{"formula": "Zr3RuLiZn", "sg": "I4/mmm, no. 139", "xc": "r2SCAN", "density of states within about 0.4 eV of the Fermi energy [states/eV per atom]": 0.680, "Hill-averaged shear modulus GH [GPa]": 51.29, "aggregate Young's modulus Y (VRH) [GPa]": 133.4, "formation energy referenced to the P4/mmm phases of Zr3RuZn2 and Zr3RuLi2 [meV/atom]": -43.88, "Poisson's ratio νH in the Hill approximation": 0.300, "polycrystalline longitudinal sound velocity [km s⁻¹]": 5.119}
{"formula": "Ta2W2Mo3P7", "sg": "P3m1", "xc": "HSE06", "remark": "doubtful", "density of states within about 0.4 eV of the Fermi energy [states/eV per atom]": 0.276}
{"formula": "Ga8Sn", "sg": "I4/mmm, no. 139", "case": "(110) surface, film thickness 12.3 Å", "xc": "PBEsol", "WF [eV]": 4.30}
{"formula": "VMoC", "sg": "P3m1, no. 156", "case": "neutral vacant molybdenum site, calculated in a cell of 27 atoms", "xc": "rMS-RPBEl", "density of states within about 0.4 eV of the Fermi energy [states/eV per atom]": 0.523}
{"formula": "Mg4IrPtSi2", "sg": "P-6m2, no. 187", "case": "(11-20) surface, film thickness 6.3 Å", "xc": "r2SCAN", "WF [eV]": 4.15}
{"formula": "ScHfZr2", "sg": "Pnma, no. 62", "case": "(001) surface, film thickness 6.4 Å", "xc": "PBEsol", "density of states within about 0.2 eV of the Fermi energy [states/eV per atom]": 1.125}
{"formula": "SrMg3Cu", "sg": "P2_1/m, no. 11", "case": "(110) surface, film thickness 8.1 Å", "xc": "HISS", "remark": "doubtful: it includes the strain energy of another functional's geometry", "E_surf [J/m^2]": 0.66}
{"formula": "Zr3PtPd2Zn3", "sg": "P-62m", "case": "(10-10) surface, 18.5 Å film", "xc": "MGGAC", "WF [eV]": 3.98}
{"formula": "ScGeTe", "sg": "P4/nmm", "case": "(100) surface, 5.7 Å film", "xc": "HSE06", "WF [eV]": 4.42}
{"formula": "HfPdCu", "sg": "P4/mmm, no. 123", "case": "(110) surface, film thickness 9.5 Å", "xc": "vdW-DF-C09", "WF [eV]": 4.12}
{"formula": "Sr2TiO3F2", "sg": "P4/nmm, no. 129", "case": "(100) surface, film thickness 7.5 Å", "xc": "HSE12s", "calculated minimum vertical band gap [eV]": 5.308}
{"formula": "SnHgS2", "sg": "P-3m1, no. 164", "case": "(10-10) surface, film thickness 12.6 Å", "xc": "HSE06", "remark": "doubtful: it includes the strain energy of another functional's geometry", "E_surf [J/m^2]": 0.24}